[DFT (PBEsol)] a single Cu adatom at a B step (with a triangular microfacet), with Sb in every second site of its edge, of Cu(111) (remark: the adatom is metastable, as it's lower once it enters or rearranges the surface; the added element's arrangement is assumed): adatom energy at the step bottom relative to the terrace = -0.501 eV
[r²SCAN ΔSCF] 4H-SiC, B_C-O_C pair, 4H polytype, charge -1, on the C site with 4 Si at 1.89 Å, atom: O with 2 Si at 1.67 Å, part of the defect (remark: such values missed their lab check): O 1s binding energy minus that of oxygen substituting for carbon in charge state +2 = -3.23 eV, initial-state contribution to the O 1s core-level shift relative to substitutional O on the C site in charge state +2 = -3.80 eV, final-state contribution to the O 1s core-level shift relative to O on the C site in charge state +2 = 0.57 eV
[r²SCAN+rVV10] a-SiBCN containing 8 at.% H (Si28B24N54C8H10 cell), one He atom, bottleneck in one cell, ring of 5 Si + 2 B + 7 N, center 1.64 Å from the closest atom of the pristine glass, closest contact d(He–H) = 1.75 Å (remark: not checked against measurements; the glass is a bond-switching model): energy barrier for permeation from the gas phase to the highest saddle point on the most favourable path through the glass = 0.26 eV, diffusion barrier (highest point on the lowest-barrier path through the glass, relative to the lowest-energy site) = 0.30 eV, ZPE-corrected minus uncorrected permeation barrier = 0.05 eV
[CCSD(T)//ωB97X-D3(BJ)] Ag–O bond in gas-phase AgO (remark: not checked against measurements): energy required to break the bond at T = 0 K = 1.93 eV
[r2SCAN meta-GGA] Al3Sc [Pm-3m], free-standing 3.07 nm thick (111) film, 13 atomic layers, 300 K, current along [10-1], by projection on atomic spheres: relative contribution of atomic layer 7 from the top (aluminum and scandium) to the ballistic conductance = 8.0 %
[harmonic transition-state theory on RPBE//rev-vdW-DF2] cyclo[C(CHCH3)CHCHCHCH](ads) + O(ads) → cyclo[C(CHCH2)CHCHCHCH](ads) + OH(ads) on Ni(111): lg(kf/s⁻¹) at 200 °C, site-normalised, unit coverages = -0.6, lg(kf/s⁻¹) at 300 °C, site-normalised, unit coverages = 1.8, lg(kf/s⁻¹) at 400 °C, site-normalised, unit coverages = 3.5, log10 of the site-normalized backward rate constant in s⁻¹ at unit coverages, 300 °C = 3.9
[a mean-field microkinetic model on RPBE//rev-vdW-DF2 (worse than guessing on published processes)] thermal ALD of TiSi2 on Si-terminated C49-TiSi2(021) (axes a < c < b) from Ti(N(CH3)2)4, then SiHCl3, then H2, doses: 10 Pa for 2 s then 100 Pa for 10 s then 100 Pa for 10 s, with 5 s purges (remark: this model missed its lab check; the model has no sink for the precursor's carbon, so any that stays limits growth; no growth of TiSi2; that may be false, as this functional puts deposition too far uphill): net number of Si atoms deposited per unit area per cycle at 400 °C = 0.00 atoms/nm², net number of Ti atoms deposited per unit area per cycle at 400 °C = 0.00 atoms/nm²
[r²SCAN+rVV10//rev-vdW-DF2] the reaction IrH(PF3)3* → IrH(PF3)2* + PF3* on Ir(111) (remark: this method puts whole depositions too far uphill): reaction energy relative to isolated adsorbed species, without coadsorbate interactions = -0.61 eV
[scalar-relativistic CCSD(T)] two-atom system of uncharged Nb and Tc in free space, lowest-energy state found, with respect to the isolated atoms (remark: not checked against measurements): interaction energy ΔE_int at 0.45 Å = 3563.2 eV, interaction energy ΔE_int at 0.5 Å = 2563.4 eV, interaction energy ΔE_int at 0.6 Å = 1442.0 eV, interaction energy ΔE_int at 0.7 Å = 861.1 eV, interaction energy ΔE_int at 0.8 Å = 515.2 eV, interaction energy ΔE_int at 0.9 Å = 302.3 eV
[HSE06 hybrid DFT] ZnSe, Sn_Se center (remark: the host's gap may be too narrow): (4+/3+) thermodynamic transition level above the valence band edge = 0.41 eV, (4+/3+) thermodynamic transition level below the conduction band edge = 2.01 eV, (3+/+) thermodynamic transition level above the valence band edge = 0.47 eV, (3+/+) thermodynamic transition level below the conduction band edge = 1.95 eV, (+/0) thermodynamic transition level above the valence band edge = 0.99 eV, (+/0) thermodynamic transition level below the conduction band edge = 1.43 eV
[r²SCAN-D4//ωB97X-D3(BJ)] the gas-phase dissociative electron attachment e⁻ + BrCN → CBr⁻ + N, parent molecule: cyanogen bromide (remark: not checked against measurements): thermodynamic energy threshold E_thr at 0 K = 6.20 eV
[ωB97M-V//ωB97X-D3(BJ)] BCl2⁺ formation from gas-phase BFCl2 (e⁻ + BFCl2 → BCl2⁺ + F + 2e⁻) (remark: not checked against measurements): thermodynamic energy threshold E_thr at 0 K = 14.37 eV
[ωB97M-V/SMD//B3LYP-D4 with no outer waters] the aqueous conversion of [Co(SO4)(OH)(H2O)4]⁻ (octahedral, quartet, ligand bound by 1 sulfuryl O) to [Co(SO4)(OH)(H2O)2]⁻ (tetrahedral, quartet, ligand bound by 1 sulfuryl O), balanced by liquid water; ligand, in any protonation state: sulfate (remark: not checked against measurements): change in standard Gibbs free energy at 25 °C = 6.7 kJ/mol
[r2SCAN meta-GGA] In-site-doped In2O3 (Ia-3) with [W]/([W] + [In]) = 3.12% (9.5×10²⁰ cm⁻³), charge-neutral periodic doping, site bonded to 6 oxygen atoms, cell fixed to the undoped r2SCAN lattice, dopant site symmetry 2, no spin-orbit interaction (remark: not checked against measurements; another form is close in energy, and other methods may prefer it): mean energy of the lowest majority-spin W d level in the conduction band (above the valence band edge) = 2.66 eV, bottom of the lowest majority-spin W d level in the conduction band (above the valence band edge) = 2.59 eV, top of the lowest majority-spin W d level in the conduction band (above the valence band edge) = 2.72 eV, occupancy f of the lowest W-d level in the CB (majority spin) = 100 %, share on W of the lowest majority-spin W d level in the conduction band = 67 %
[r²SCAN+rVV10] amorphous SiO2 with 4.1 Si-CH3 per nm², etch step (*O)3Si(CH3) + HCl(g) → (*O)2SiCl(CH3) + *OH (HCl breaking the Si-O back bond), at the Si that starts bonded to O at 1.61, O at 1.64, O at 1.66 and C at 1.84 Å, whose 1.66 Å bond breaks, 1.45 nm² cell (remark: one patch of a glass that a learned potential made; one site of one small amorphous model; charges from the smooth valence density): QTAIM charge of the reacting O atom in the transition state = -1.55 e, QTAIM charge of the reacting Si atom in the transition state = 3.01 e, QTAIM charge of the reacting Cl atom in the transition state = -0.72 e, QTAIM charge of the reacting H atom in the transition state = 0.68 e
[optB86b-vdW] antiparallel SnS2 homobilayer with the stacking sequence AbC AcB, compressive normal stress of 2 GPa across the layers, letters run bottom to top, capital letters denote anions (remark: not checked against measurements): VBM energy with the top-side vacuum level set to zero = -6.770 eV, conduction band minimum relative to the top vacuum level = -5.461 eV
[r²SCAN on r²SCAN+rVV10 geometries] a-LaAlO3, reaction La-O + H2O → La-OH + H-O of one molecule with one La-O bond, for cleavage of one typical La–O bond of length 2.5 Å, La center bound to 8 O, departing O bound to 1 Al and 3 La, angles at O of 92°, 98° and 104° to the bond (remark: the same calculation in r2SCAN+rVV10 missed its lab check on reaction energies; a learned potential made the glass; other bonds change too; the search is unsure in glasses with a metal; the attacked bond doesn't fully break): reaction energy ΔE referenced to the isolated molecule and the bare glass, negative if favorable = -0.08 eV
[ωB97M-V//r²SCAN+rVV10] bulk solid phase of NiCl2 [R-3m], etch reaction NiCl2(s) + CH4(g) → NiCl(CH3)(g) + HCl(g) (remark: only r2SCAN+rVV10 has a lab check's verdict): overall reaction energy, normalized per atom removed = 4.40 eV
[HSE06 on r²SCAN geometries] non-crystalline In–Ga–Zn oxide with [In]:[Ga]:[Zn] = 1:3:6, O atom (bonded to 3 Ga; 2.82 Å from the defect) at interstitial H (charge -1; as H on metal; nearest metals Ga at 1.6 Å, Ga at 2.3 Å, Zn at 2.6 Å, Zn at 3.1 Å and Zn at 3.3 Å) (remark: such values missed their lab check; a learned potential made the glass; usually not the lowest form at this charge): ¹⁷O C_Q = 5.67 MHz
[r²SCAN+rVV10] otherwise H-saturated Si(110) surface, band of the Si-H stretch of SiH bonded to Ge and two Si (one mode per cell) at the reacting site before the step SiH2Cl* → SiH* + HCl(g) (at two bonded surface atoms (Ge-SiH2Cl and Ge-H)), A_cell = 1.3 nm²: bond length averaged over the stretching bonds = 1.491 Å, Cartesian interatomic force constant along the bond = 16.1 eV/Å²
[r²SCAN+rVV10] organosilicate glass (SiCOH) with one methyl group to each Si (modelled as Si22C22O33H66), reaction Si-CH3 + H2 → Si-H + CH4 of one molecule with one Si-CH3 bond, at one 1.85 Å bond picked for a low product, with the attacked Si bonded to 3 O and 1 C, and the leaving C to 3 H and 1 Si at angles of 110°, 110° and 113° to the bond (remark: this method missed its lab check on reaction energies; the glass is a bond-switching model): Gibbs energy of reaction ΔrG (25 °C, by-product as a free gas, all partial pressures 1 bar) = -0.06 eV, Gibbs energy of reaction ΔrG (400 °C, by-product as a free gas, all partial pressures 1 bar) = -0.11 eV, Gibbs energy of reaction ΔrG (900 °C, by-product as a free gas, all partial pressures 1 bar) = -0.11 eV
[r²SCAN+rVV10] substrate-free ZrO2 film 5 cation layers thick, cut parallel to the (112) plane of the tetragonal P42/nmc crystal, indices in the a, b, c = 3.6, 3.6, 5.2 Å setting, adsorbate-free, no symmetry breaking allowed (remark: not checked against measurements; keeps its phase only while its symmetry is held): average bond length d_avg of surface O coordinated to 3 metal atoms = 2.20 Å, average Bader charge on surface O atoms bonded to 3 cations = -1.31 e
[CCSD(T)//ωB97X-D3(BJ)] gas-phase electron-impact dissociative ionization Co(allyl) + e⁻ → allyl⁺ + Co + 2e⁻ (remark: not checked against measurements): thermodynamic energy threshold E_thr at 0 K = 10.26 eV
[r2SCAN meta-GGA] amorphous oxide of Ga and Zn in the atomic ratio 1:1, O atom (bonded to 1 Ga and 3 Zn; 3.50 Å from the defect) at an O vacancy holding two H (charge +2; as one H on metal and a hydroxyl; the missing O was bonded to 2 Ga and 2 Zn; nearest metals Ga at 1.8 Å, Zn at 2.6 Å, Zn at 2.9 Å, Ga at 3.0 Å and Zn at 3.1 Å) (remark: not checked against measurements; a learned potential made the glass; without the cell's charged background, about 0.2 eV higher per unit of positive charge; with the core hole its sign may differ): initial-state O 1s binding energy relative to the average for oxygen in the defect-free film = 0.41 eV, change in the atom's initial-state O 1s binding energy on introducing the defect = 0.04 eV